Computed values

Crystal; Space group; System; Functional; Density of electronic states g(E) within roughly 0.2 eV on either side of the Fermi level [states/eV per atom]
ZrReS₂Te₂; P6̄m2; pressure: 1 GPa; r²SCAN+D3(BJ); 0.906
Pd₂CdAl₃; Fmm2; -; GGA-PBEsol; 0.403